Simulation summary

H₂S adsorbed on amorphous Al₂O₃ (F: 7.2 nm⁻²) (coverage 0.90 per nm², intact) was studied in ωB97M-V//r²SCAN+rVV10 (remark: not checked against measurements; one small patch, and a learned potential made the glass; the surface is metastable, as it has a lower form; a bond of the surface opens), where its adsorption energy (negative if bound) equals -0.86 eV.
Within RPBE-D3//r²SCAN+rVV10, C2H6 adsorbed on 4H-SiC(0001), with one OH on each top Si atom (coverage 1.02 per nm², intact) (remark: not checked against measurements; an idealized termination) is found to have an adsorption energy (negative if bound) of -0.21 eV.